DFT results

formula  symmetry  case  method  result
Rb<sub>2</sub>V<sub>3</sub>O<sub>8</sub> (201) surface  P4bm  -  r2SCAN+U  surface energy 0.51 J/m2
Rb<sub>2</sub>CuF<sub>5</sub> (100) surface  P4/mmm  slab: large  r2SCAN  adsorption energy of O by r2SCAN 4.488 eV
Pt<sub>7</sub>Ge(SO<sub>4</sub>)<sub>8</sub> (101) surface  P-1  -  r2SCAN  surface energy 0.46 J/m2
Chevrel-phase PbMo<sub>6</sub>S<sub>8</sub> (10-11) surface  -  -  r2SCAN  adsorption energy of whole CH4 in r2SCAN -0.21 eV
Ta<sub>2</sub>Nb<sub>3</sub> (112) surface  I4/mmm  -  r2SCAN  surface energy 2.59 J/m2
MnIn<sub>15</sub>Sb<sub>8</sub>P<sub>8</sub>  C2  -  r2SCAN+rVV10  volume 29.4 Å³/atom
Hg<sub>15</sub>Cd<sub>16</sub>NiO<sub>16</sub>Se<sub>16</sub>  P1  -  r2SCAN  bulk modulus 62 GPa
K<sub>2</sub>ZnSiO<sub>4</sub>  Pca2<sub>1</sub>  -  r2SCAN  shear modulus 32 GPa; Young's modulus 83 GPa
Zr3N4  Pnma  In on Zr's site  the study of a defect (r2SCAN, against HSE06's band edges)  defect's formation energy in mid-gap, under the growth that favours it 2.28 eV
SrAl<sub>2</sub>Ge<sub>2</sub>  P-3m1  -  r2SCAN  density 4.12 g/cm³; energy above competing phases -121 meV/atom; cohesive energy 3.84 eV/atom; states at Fermi level 0.05 per eV per atom
CsTmCdTe<sub>3</sub>  Cmcm  -  r2SCAN+rVV10  energy of formation -1.28 eV/atom
HfZr<sub>3</sub>Mo<sub>8</sub>O<sub>32</sub> (101) surface  C2  -  r2SCAN  surface energy 0.78 J/m2